{"compound": "(0001) Bi5Ca surface", "space_group": "P-3m1, no. 164", "method": "r²SCAN", "remark": "perhaps lowered by a distortion", "surface energy [J/m2]": 0.2}
{"compound": "V2Ir2Ge9", "space_group": "Imm2", "system": "(101) surface", "method": "r²SCAN", "remark": "may be polar", "surface energy [J/m2]": 1.4}
{"compound": "(100) AlSc2Zn surface", "space_group": "Fm-3m, no. 225", "method": "r²SCAN+rVV10", "surface energy [J/m2]": 1.8}
{"compound": "(302) AsCsTe surface", "space_group": "P-421c, no. 114", "method": "r²SCAN+rVV10", "remark": "perhaps lowered by a distortion", "surface energy [J/m2]": 0.2}
{"compound": "YAc3Be4O10", "space_group": "P1", "system": "(-111) surface", "method": "r²SCAN", "surface energy [J/m2]": 1.1}
{"compound": "(100) La4Si3 surface", "space_group": "I-43d, no. 220", "method": "r²SCAN", "surface energy [J/m2]": 1.0}
{"compound": "MgIn3N4", "space_group": "P-43m", "system": "(111) surface", "method": "r²SCAN+rVV10", "surface energy [J/m2]": 1.7}
{"compound": "CrNiSb2", "space_group": "P-3m1", "system": "(01-12) surface", "method": "r²SCAN", "surface energy [J/m2]": 0.8}